DFT results

We ran HSE on an oxygen–zirconium divacancy in baddeleyite (zirconium(IV) oxide) (charge -3, spin 1/2, on the O site with 3 Zr at a mean 2.09 Å, about C1 symmetry, nucleus: Zr with 7 O at 2.06 to 2.28 Å, 3.39 Å from the atom with the most spin) (remark: hardly checked against measurements for such a metal; the orbital term is left out, and may be large; the isotropic part lacks core polarization) and found that its ⁹¹Zr dipolar hyperfine term T (A∥ = a_iso + 2T) is 0.58 MHz.

When an ordered monolayer of the carboxylic acid C13H26O2 (R-COOH → RCOO* + ½ H2, R = dodecyl) on bare Au(111) (3.92 molecules per nm², 2 per cell) is calculated with optB88-vdW on rev-vdW-DF2 geometries (remark: not checked against measurements; without the herringbone reconstruction), the reaction energy per molecule relative to the uncoated surface and gas-phase molecules (negative = favorable) is -1.11 eV.

When electron-impact cracking of SiHCl₂Br gas to SiHClBr⁺ + Cl + 2e⁻ is calculated with ωB97M-V//ωB97X-D3(BJ) (remark: not checked against measurements), the Eth (thermochemical, 0 K) is 12.34 eV.

When MoCl5 adsorbed on a full inhibitor layer of C6H6 (bound by C6H6 → C6H5* + ½ H2; 2.7 per nm²), less one molecule per cell, on clean W(110) surface (1.48 nm² surface unit cell) is calculated with r2SCAN+rVV10, the d_min(Cl_molecule–W_surface) is 2.51 Å, the d_min(Mo_molecule–W_surface) is 2.53 Å, the Mo height of the precursor above the pristine layer's top heavy atom is -0.2 Å and the Bader charge of the adsorbate is -1.92 e.

We ran harmonic transition-state theory on rev-vdW-DF2 on SiH₃(ads) → SiH₂(ads) + H(ads) on Si-terminated RhSi(011) (MnP type, axes b < a < c) (remark: this method missed its lab check on barriers) and found that its log10(kf/s⁻¹) at 200 °C is 11.0, its log10(kf/s⁻¹) at 300 °C is 11.4, its log10(kf/s⁻¹) at 400 °C is 11.6 and its log10 of the site-normalized backward rate constant in s⁻¹ at unit coverages, 300 °C is 10.3.

When the reaction O-H* + Hf(NMe2)4 → O-Hf(NMe2)3* + HNMe2 (Hf(NMe2)4 = tetrakis(dimethylamido)hafnium) at a full inhibitor layer of trimethoxy(propyl)silane (bound by Si(nPr)(OMe)3 + H* → SiC5H13O2* + CH4O; 1.6 per nm²), less one molecule per cell, on a-Ta₂O₅ slab with 4.7 surface OH per nm² (lateral cell area 1.27 nm², under 10 Pa of gas) is calculated with transition-state theory on r2SCAN+rVV10 (remark: not checked against measurements; a higher saddle may lie on the way; an unconfirmed saddle; one patch of a glass that a learned potential made; the slab has a lower form; with estimated vibrations), the log10(r_net / s⁻¹) per site at 150 °C, competing reactions neglected is 4.1, the log10(r_net / s⁻¹) per site at 250 °C, competing reactions neglected is 3.4 and the log10(r_net / s⁻¹) per site at 350 °C, competing reactions neglected is 1.9.

When an intermediate in the gas-phase exchange of ligands between SiCl₄ and AlH(CH₃)₂ to give SiHCl₃ and Al(CH₃)₂Cl (singlet, both breaking and forming bonds present) is calculated with ωB97X-D3(BJ), the Si-Cl bond length (bond that breaks during the reaction) is 2.21 Å, the Si-Cl Mayer bond order (bond broken by the reaction) is 0.79, the Al-H bond length (bond that breaks during the reaction) is 1.69 Å, the Al-H Mayer bond order (bond broken by the reaction) is 0.41, the distance between the Si and H atoms that become bonded in the reaction is 1.63 Å and the silicon-hydrogen bond order from Mayer analysis for the bond that the reaction forms is 0.53.

When an In atom (bonded to 4 O; to 5 O without the defect; 2.50 Å from the defect) at an O vacancy holding one H (charge +1; as H on metal; the missing O was bonded to 3 In and 1 Ga; nearest metals Ga at 1.8 Å, In at 2.4 Å, In at 2.5 Å, In at 2.5 Å and Ga at 3.6 Å) in non-crystalline In–Ga–Zn oxide with [In]:[Ga]:[Zn] = 2:1:2 is calculated with LAK on r2SCAN geometries (remark: such values missed their lab check, which had only other elements; a learned potential made the glass), the C_Q (e²qQ/h) of ¹¹⁵In is -253 MHz.